Simulation summary

crystal & space group & theory & result \\
\hline
CdZn$_2$SeTe$_2$ & P2 & HISS & mean atomic volume 25.6 Å3/atom \\
α-GeTe & R3m & DFT-HSE06 & wavenumber of the lowest-lying optical phonon at the Brillouin zone centre (negative if imaginary) 107.1 1/cm \\